Calculated properties

1. LaY2RhPd2Sn3 (Amm2, orthorhombic), (010) face, d_slab = 6.5 Å: HSE06 work function 3.20 eV
2. Mg3La4Ge (P4/mmm, tetragonal), (110) face, d_slab = 11.1 Å: PBEsol work function 3.26 eV
3. Mo2Al (P-3m1, trigonal), (10-11) face, d_slab = 8.8 Å: HSE12s work function 3.86 eV
4. ScAuGa (P63/mmc, hexagonal), (11-20) face, d_slab = 4.4 Å: r²SCAN work function 4.26 eV